Simulation summary

Formula	Case	Functional	Remark	E_ads before reaction (negative = bound) [eV]	Reaction energy ΔEr from the isolated reactants to the product [eV]
silicon (100)-(2×1) with a single hydrogen on each dimer atom	etch step (*Si)2(*SiH)SiF + H2O2(g) → (*Si)(*SiH)SiF(OH) + *Si(OH) (H2O2 breaking the Si-Si back bond), periodic surface cell, 1.18 nm² in area	HSE06-D3(BJ)//r2SCAN+rVV10	not checked against measurements	-0.35	-4.38